Simulation summary

[r2SCAN+rVV10] LaCl3 bulk phase (P63/m), etch reaction LaCl3(s) + NH3(g) → LaCl2(NH2)(g) + HCl(g): energy change of the overall reaction per etched atom = 4.88 eV
[HSE06-D3(BJ)//r2SCAN+rVV10] α-AlF3(01-12) at its sixfold site, reaction Al* + 3 F* + 3 H(Me2amd)(g) → Al vacancy + Al(Me2amd)3(g) + 3 HF(g) (Me2amd = N,N'-dimethylacetamidinate) at a top Al atom (originally bonded to 6 F), 1.92 nm² cell (remark: r2SCAN+rVV10 missed its lab check on which materials etch): energy change of the overall reaction per etched atom = 6.03 eV
[ωB97M-V//r2SCAN+rVV10] β-ZrF4(100) carrying one extra ZrF4 formula unit, reaction Zr* + 4 F* + 2 SiH4(g) → ZrH2F2(g) + 2 SiH3F(g) at the added Zr atom (originally bonded to 6 F), simulation cell with a 1.54 nm² cross-section parallel to the surface (remark: r2SCAN+rVV10 missed its lab check on which materials etch): energy change of the overall reaction per etched atom = 4.20 eV
[HSE06-D3(BJ)//r2SCAN+rVV10] FeF3 bulk phase (R-3c), etch reaction FeF3(s) + HBr(g) → FeF2Br(g) + HF(g) (remark: only r2SCAN+rVV10 has a lab check's verdict): energy change of the overall reaction per etched atom = 2.15 eV
[RPBE//r2SCAN+rVV10] fluorinated α-Al2O3(0001), θ(F) = 15.3 nm⁻², reaction Al* + 3 F* + 3 NH3(g) → Al vacancy + Al(NH2)3(g) + 3 HF(g) at a top Al atom (originally bonded to 3 O and 3 F), simulation cell with a 1.37 nm² cross-section parallel to the surface (remark: r2SCAN+rVV10 missed its lab check on which materials etch): energy change of the overall reaction per etched atom = 5.46 eV
[rev-vdW-DF2//r2SCAN+rVV10] fluorinated (-111) facet of m-ZrO2 carrying 18.0 F per square nanometre, reaction Zr* + 4 F* + Hhfac(g) → Zr vacancy + ZrF3(hfac)(g) + HF(g) at a top Zr atom (originally bonded to 6 F; already out on the surface, 6.4 Å from its lattice site), after surface restructuring, in a cell of 1.33 nm² (remark: r2SCAN+rVV10 missed its lab check on which materials etch; the surface has many rebuilt forms, and lower ones may exist; the surface is metastable, as it has a lower form): energy change of the overall reaction per etched atom = 2.03 eV
[HSE06-D3(BJ)//r2SCAN+rVV10] ZrF4 bulk phase (C2/c), etch reaction ZrF4(s) + 2 PEt3(g) → ZrF4(PEt3)2(g) (remark: only r2SCAN+rVV10 has a lab check's verdict): energy change of the overall reaction per etched atom = 0.45 eV
[rev-vdW-DF2//r2SCAN+rVV10] MgF2(110) surface, reaction Mg* + 2 F* + 2 H2O(g) → Mg vacancy + Mg(OH)2(g) + 2 HF(g) at a top Mg atom (originally bonded to 5 F), simulation cell with a 1.58 nm² cross-section parallel to the surface (remark: r2SCAN+rVV10 missed its lab check on which materials etch): energy change of the overall reaction per etched atom = 6.78 eV
[RPBE//r2SCAN+rVV10] CdF2(111) surface, reaction Cd* + 2 F* + 2 C2H6(g) → Cd vacancy + Cd(C2H5)2(g) + 2 HF(g) at a top Cd atom (originally bonded to 7 F), simulation cell with a 1.50 nm² cross-section parallel to the surface (remark: r2SCAN+rVV10 missed its lab check on which materials etch): energy change of the overall reaction per etched atom = 4.11 eV